Calculated properties

* Si(110), with one H on each top Si atom, etch step (*Si)(*SiH)Si(OH)2 + HF(g) → (*Si)SiF(OH)2 + *SiH2 (HF breaking the Si-Si chain bond; once the site has reacted with 1 H2O), 1.25 nm² cell: r2SCAN+rVV10 Si-F distance at the transition state (a bond that the reaction forms) 1.99 Å, Si-H distance at the transition state (a bond that the reaction forms) 1.81 Å, scissile F–H bond length in the transition structure 1.15 Å, scissile Si–Si bond length in the transition-state geometry 2.75 Å, TS imaginary frequency (lower bound) 820 cm⁻¹
* clean cobalt (0001) surface, ordered monolayer of the thiol C12H10S (R-SH → RS* + ½ H2, R = biphenyl-4-yl), areal density 3.17 nm⁻², 1-molecule supercell: BEEF-vdW on rev-vdW-DF2 geometries (remark: this kind of calculation missed its lab check; such changes were mostly too negative) work function change upon coating -1.21 eV
* diamond (C), (B_C–S_C) defect complex, charge 0, spin 1/2, about Cs symmetry, nucleus: C with 3 C at 1.50 to 1.55 Å and 1 S at 1.70 Å, 1.7 Å from the atom with the most spin, mean of 2 alike: r2SCAN on HSE06 geometries (remark: in a test radical the isotropic part was over 25% off the all-electron value) A_iso(¹³C) 106 MHz, axial component b of the carbon-13 hyperfine tensor (A∥ = a + 2b) 9.33 MHz
* antiferrodistortive SrTiO3, Ru_Ti defect, total spin moment of 2 μB in the +2 charge state and 3 μB in the +1 charge state: r2SCAN (remark: depends on the cell's size; the host itself traps this carrier about as well; may include a distortion of the host itself; this method missed its lab check) double donor level (2+/+) above Ev 0.13 eV, double donor level (2+/+) below Ec 2.17 eV
* amorphous Ga2O3 (a-Ga2O3), Ga atom (bonded to 5 O; to 4 O without the defect; 3.55 Å from the defect) at an O vacancy with one H 2.9 Å away (charge -1; as H on metal; the missing O was bonded to 3 Ga; the metals nearest to the vacant site are Ga at 1.3 Å, Ga at 1.6 Å, Ga at 2.6 Å, Ga at 3.5 Å and Ga at 3.5 Å): LAK on r2SCAN geometries (remark: such values missed their lab check; a learned potential made the glass; metals trap two of the electrons) ⁷¹Ga quadrupole coupling C_Q (eQV_zz/h) 31.6 MHz
* gas-phase abstraction Mo((CH3)3CN)2Cl2 + H → Mo((CH3)3CN)2Cl + HCl: ωB97X-D3(BJ) Mo Hirshfeld charge (first product) 0.64 e, length of the newly formed H–Cl bond in the second product 1.28 Å, MBO of the newly formed H–Cl bond in product 2 0.99
* non-crystalline GeSe, reaction Ge-Ge + HF → Ge-F + H-Ge of one molecule with one Ge-Ge bond, one 2.62 Å site chosen for a low transition-state energy, attacked Ge having 2 Se and 2 Ge nearest neighbours, leaving Ge having 1 Se and 2 Ge, at angles of 81° and 101° to the bond: r2SCAN on r2SCAN+rVV10 geometries (remark: barely checked against measurements; a learned potential made the glass; other bonds change too; probably about 0.2 eV too low, to judge by coupled cluster on molecules) transition-state energy relative to the gas-phase molecule and pristine glass 1.04 eV, reaction barrier measured from the molecule's most stable state beside the bond 0.68 eV
* pristine Mo(110), band of the bend of CH bonded to two C and Co (the 6th highest in wavenumber of 6 such; 5 modes per cell) at the reacting site after the step CoCp(CO)2 → Co(C5H5)(CO)* + CO*, A_cell = 1.1 nm²: rev-vdW-DF2 (remark: such values missed their lab check in r2SCAN+rVV10; the product may have lower forms) ω_harm (intensity-weighted mean) 799 cm⁻¹
* short-circuited Rh(111)/wurtzite Al0.86Sc0.14N(0001)/Rh(111) capacitor, thickness 8 cation planes, cation-ordered alloy (zigzag chains of the less abundant cation), fcc-Rh strained in plane to the ferroelectric, atomically sharp interfaces, monodomain: TASK on r2SCAN+rVV10 geometries (remark: the same calculation in r2SCAN+rVV10 missed its lab check; includes any change in the interface's bonding) Φn(P away from electrode) − Φn(P toward electrode) -0.09 eV
* interstitial H atom close to the interface of amorphous Al2O3 with single-layer MoS2, depth 0.4 Å in 1L-MoS2 (from interface 2), 1 O neighbours at q = +1, 1 Al neighbours at q = -1: TASK (remark: one site in one model; shallow levels aren't counted; its depth differs with its charge) stable defect charge at EF = EV of 1L-MoS2 1 e, q_stable (EF = E_CBM of monolayer MoS2) -1 e
* clean AlN(10-10), ordered monolayer of the phosphonic acid C12H11O3P (R-PO(OH)2 → RPO3H* + H*, R = biphenyl-4-yl, H* on a surface anion): rev-vdW-DF2 (remark: this kind of calculation missed its lab check; at one density or more, protons moved, so the layer isn't quite the equation's product; at one density or more, the molecules pull a cation off the surface, and may etch it) surface coverage that minimizes the energy per molecule (out of 2.59, 3.24 and 4.32) 3.24 molecules/nm²
* 0.25 ML O(hcp)/Ru(0001)-(2×2), Si atom (bonded to H, and to O and 2 Ru of the surface) of intact adsorbed SiH2, surface concentration Γ = 0.99 nm⁻²: r2SCAN+rVV10 (remark: a bond of the surface opens) length of the Si–H bond 1.49 Å, distance from adsorbate Si to the bonded surface O atom 1.63 Å, shortest Si–Ru bond length to the surface 2.40 Å, maximum Si–Ru bond distance to the substrate 2.51 Å, vertical position with respect to the top non-H surface atom prior to adsorption 0.8 Å
* hydroxylated monoclinic ZrO2(-111) surface (4.5 bridging OH/nm²), C atom (in C12H10Co2O6; bonded to 3 C and Co) of reacted dicobalt hexacarbonyl tert-butylacetylene (rearranged), surface concentration Γ = 0.75 nm⁻²: PBEsol ΔSCF on r2SCAN+rVV10 geometries (remark: not checked against measurements; other products may be lower) core-level C 1s binding-energy shift (relative to C bonded to 2 C and 2 Co in gaseous CCTBA) -0.60 eV
* an N vacancy with added 2 H near the interface of Si3N4 on Si(001), 0.3 Å into the amorphous Si3N4 from interface 1: HSE06 (remark: one site in one model) total spin moment in charge state -1 0.00 μ_B
* Si–O bond cleavage in Si(OSiH3)2(OH)-OH (a cluster model of SiO2) by H2F3⁻ in aqueous solution, associative pathway, 3 additional explicit waters, etchant concentration 1 mol/L: ωB97M-V/SMD//B3LYP-D4 (remark: this method missed its lab check) electronic energy of the reactant complex relative to the isolated reactants -57.7 kJ mol⁻¹, electronic energy of TS1 (Si–F bond formation and H transfer) relative to the separated reactants -27.1 kJ mol⁻¹, electronic energy change on forming the intermediate adduct from the isolated reactants -64.1 kJ mol⁻¹, electronic energy of TS2 (Si-O bond cleavage) relative to the separated reactants -51.9 kJ mol⁻¹, electronic energy of the product complex relative to the isolated reactants -63.4 kJ mol⁻¹
* amorphous In-Zn oxide (In:Zn = 1:5), O atom (bonded to 1 In and 3 Zn; 3.65 Å from the defect) at an O vacancy holding one H (charge -1; as H on metal; the missing O was bonded to 1 In and 3 Zn; nearest metals Zn at 1.6 Å, Zn at 1.9 Å, In at 2.1 Å, Zn at 2.5 Å and Zn at 3.1 Å): LAK on r2SCAN geometries (remark: such values missed their lab check; a learned potential made the glass; it may ionize in a larger cell; metals trap two of the electrons, and in HSE06 such forms are almost never as stable as charge +1) ¹⁷O quadrupole coupling constant (C_Q) -2.55 MHz
* amorphous indium gallium zinc oxide with an atomic ratio of In:Ga:Zn = 3:2:1, O atom (neighbours Ga at 1.97 Å (which has 4 O), Zn at 1.99 Å (4 O), In at 2.18 Å (5 O), In at 2.22 Å (6 O); 2.63 Å from the defect) at an O vacancy holding one H (charge +1; as H on metal; the missing O was bonded to 1 In, 1 Ga and 1 Zn; nearest metals Ga at 1.7 Å, In at 2.0 Å, Zn at 3.2 Å, Ga at 3.2 Å and In at 3.7 Å): HSE06 ΔSCF on r2SCAN geometries (remark: not checked against measurements; a learned potential made the glass; includes a lasting rearrangement of the glass; without the cell's charged background, about 0.2 eV higher per unit of positive charge) O 1s BE shift vs. mean O BE of the defect-free film 0.41 eV
* the reaction Al(Me-amd)(CH3)2* → Al(Me-amd)(CH3)* + CH3* on Al/Cu-terminated θ-CuAl2(101), Me-amd: N,N'-dimethylacetamidinate: harmonic transition-state theory on rev-vdW-DF2 (remark: this method missed its lab check on barriers) log₁₀ of the forward rate constant kf (s⁻¹) at 200 °C 10.0, log₁₀ of the forward rate constant kf (s⁻¹) at 300 °C 10.5, log₁₀ of the forward rate constant kf (s⁻¹) at 400 °C 10.8, log10 kb (s⁻¹ per site, unit coverages) at 300 °C 7.8, log10 of the reaction probability per incident gas molecule at 300 °C 0.0
* HCl/a-Al2O3 (coverage 5.4 nm⁻², clean starting surface), removal of one surface atom as H2O(g), A = 1.11 nm² per surface cell: rev-vdW-DF2//r2SCAN+rVV10 (remark: not checked against measurements; a rebuilt layer, which a real surface needn't reach; an upper bound; one patch of a glass that a learned potential made) E_rem, lowest value among the sites found, any ligands sourced from the surface 1.42 eV
* monoclinic HfO2 [#14], Rh_Hf defect, charge 0, spin 1/2, about C1 symmetry, nucleus: Hf with 7 O at 2.04 to 2.25 Å, 3.85 Å from the atom with the most spin: DD-PBE0 on HSE06 geometries N↑ − N↓ in the atom's Voronoi cell 0.004 electrons
* product complex for the gas-phase protonolysis reaction Pt(OH)F5 + H2O → Pt(OH)2F4 + HF, triplet state: ωB97M-V//ωB97X-D3(BJ) (remark: not checked against measurements; strong spin-orbit coupling is left out) enthalpy minus the summed enthalpies of the isolated reactants, all at 298 K -97.6 kJ mol⁻¹
* α-SnO [#129], (K_Sn–H_i) defect complex, charge 0, C1 but nearly Cs symmetry, local vibrational mode: the highest of 3, mainly a stretch of O-H: r2SCAN (remark: the structure may be metastable in r2SCAN; the neighbours' giving way would lower it by roughly 1%) 1D anharmonic fundamental frequency along this mode 3128 cm⁻¹, anharmonic wavenumber of the first overtone 5966 cm⁻¹, anharmonic v = 0 → 1 transition wavenumber on deuteration (H → D) 2333 cm⁻¹, anharmonicity-corrected H/D isotopic wavenumber ratio 1.341, relative anharmonic correction to the harmonic frequency -7.6 %
* hydroxylated wurtzite ZnO(0001) with a bridging OH density of 5.6 × 10¹⁴ cm⁻², surface O atom (bonded to H and Zn, and to Ga of the adsorbate; donating an H bond to O; 0.6 Å above the adsorbate-free surface's top heavy atom; one of 2 alike) beside reacted GaEt3 (split into C4H10Ga (on O) and C2H5 (on Zn)), surface concentration Γ = 0.92 nm⁻²: r2SCAN ΔSCF on r2SCAN+rVV10 geometries (remark: its lab check passed, but had no case like this; the slab has an unscreened polarization field; other products may be lower) O 1s final-state shift vs. the substrate line 1.15 eV
* EtSH adsorbed on β-Si3N4(10-10) with 4.5 NH2 and 4.5 NH per nm², molecular adsorbate, areal density 0.76 nm⁻²: RPBE-D3//r2SCAN+rVV10 (remark: not checked against measurements) ΔE_ads (negative means binding) -0.62 eV